Calculated properties

| formula | symmetry | method | mean ε2 over 800–2500 nm (interband only, no Drude term) |
|---|---|---|---|
| FeCo2CuN | P4/mmm | DFT (r2SCAN) | 25 |
| Sc4PtAg2In | R-3m | DFT (r2SCAN) | 26 |